one Xe atom on free-standing graphene with a 16-atom hole (four rings, fused as in pyrene) whose 10 rim atoms are replaced by O, in its physisorption well | r²SCAN+rVV10 | distance d from the membrane midplane: 0.23 angstrom | off-center distance from the middle of the defect, parallel to the surface: 0.02 angstrom | Bader charge q on the Xe atom: 0.01 e | nearest-neighbour Xe(guest)–O(sheet) separation: 3.93 angstrom | maximum displacement of the membrane atoms: 0.00 angstrom | total magnetization: 0.00 Bohr magnetons
one Nb atom on suspended single-layer 1H-MoTe<sub>2</sub> with two vertically aligned Te vacancies, one per face, in its adsorbed configuration | r²SCAN+rVV10 (remark: this method missed its lab check) | vertical distance from the sheet midplane: 1.69 angstrom
one sulfur atom on suspended defect-free monolayer 1H-WSe<sub>2</sub>, in the landing configuration | r²SCAN+rVV10 | distance d from the membrane midplane: 3.65 angstrom | Bader charge q on the S atom: -0.40 e | local magnetic moment of S (PAW sphere): 0.00 Bohr magnetons | nearest-neighbour S(guest)–Se(sheet) separation: 2.08 angstrom | maximum displacement of the membrane atoms: 0.11 angstrom | total magnetization: 0.00 Bohr magnetons
one S atom on free-standing graphene with a V<sub>6</sub> pore formed by removing one hexagonal ring, in the landing configuration | r²SCAN+rVV10 | distance d from the membrane midplane: 0.00 angstrom | Bader charge q on the S atom: 0.24 e | local magnetic moment of S (PAW sphere): 0.00 Bohr magnetons | nearest-neighbour S(guest)–C(sheet) separation: 1.78 angstrom | maximum displacement of the membrane atoms: 0.17 angstrom | total magnetization: 0.00 Bohr magnetons
one F atom on free-standing graphene with a four-atom hole (one C and its three neighbours) whose 6 rim atoms each carry one H, where it lands | r²SCAN+rVV10 | distance d from the membrane midplane: 1.06 angstrom | Bader charge q on the F atom: -0.64 e | local magnetic moment of F (PAW sphere): 0.00 Bohr magnetons | nearest-neighbour F(guest)–C(sheet) separation: 1.45 angstrom | maximum displacement of the membrane atoms: 1.60 angstrom | total magnetization: 1 Bohr magnetons
one Cr atom on free-standing pristine monolayer 1H-MoS2, at 2% biaxial tension, where it lands | r²SCAN+rVV10 (remark: this method missed its lab check) | vertical distance from the sheet midplane: 2.89 angstrom
single Mn adatom on free-standing pristine monolayer h-BN under 2% biaxial tensile strain, TS for passing through the sheet | r²SCAN+rVV10 | vertical distance from the sheet midplane: 0.54 angstrom | Mn Bader charge: 1.25 e | Mn magnetic moment (Hirshfeld): 3.89 Bohr magnetons | total magnetisation: 5 Bohr magnetons | r<sub>min</sub>(Mn–N): 1.82 angstrom | r<sub>min</sub>(Mn–B): 2.06 angstrom
one Sc atom on free-standing monolayer 1T-PtSe2 with two Se vacancies, one in each face and as close as they can be, at the transition state for passing through | r²SCAN+rVV10 | vertical distance from the sheet midplane: 1.39 angstrom | Sc Bader charge: 1.64 e | Sc magnetic moment (Hirshfeld): 0.04 Bohr magnetons | total magnetisation: 1 Bohr magnetons | r<sub>min</sub>(Sc–Pt): 2.46 angstrom | energy required to deform the sheet: 1.15 eV
one C atom on free-standing pristine monolayer 1H-WS2, at a site where it displaces an atom of the sheet | r²SCAN+rVV10 (remark: bonds of the sheet break open) | distance d from the membrane midplane: 1.21 angstrom | off-center distance from the middle of the defect, parallel to the surface: 1.84 angstrom | nearest-neighbour C(guest)–S(sheet) separation: 1.63 angstrom | nearest-neighbour C(guest)–W(sheet) separation: 2.18 angstrom
single Se atom on freestanding graphene with one O-substituted nanopore (six-carbon ring removed, all 6 rim C atoms replaced), in the landing configuration | r²SCAN+rVV10 | distance d from the membrane midplane: 2.11 angstrom | Bader charge q on the Se atom: -0.05 e | local magnetic moment of Se (PAW sphere): 0.00 Bohr magnetons | nearest-neighbour Se(guest)–C(sheet) separation: 2.05 angstrom | maximum displacement of the membrane atoms: 0.32 angstrom | total magnetization: 0.00 Bohr magnetons
one calcium atom on an unsupported 1T-TiS<sub>2</sub> monolayer with two sulfur vacancies, one on each side, at the closest possible distance, in its adsorbed configuration | r²SCAN+rVV10 (remark: this method missed its lab check) | vertical distance from the sheet midplane: 2.29 angstrom
one Cl atom on free-standing graphene with a divacancy whose 4 rim atoms are replaced by O, where it lands | r²SCAN+rVV10 | distance d from the membrane midplane: 2.31 angstrom | Bader charge q on the Cl atom: -0.43 e | local magnetic moment of Cl (PAW sphere): 0.00 Bohr magnetons | nearest-neighbour Cl(guest)–C(sheet) separation: 2.10 angstrom | maximum displacement of the membrane atoms: 0.30 angstrom | total magnetization: 0.00 Bohr magnetons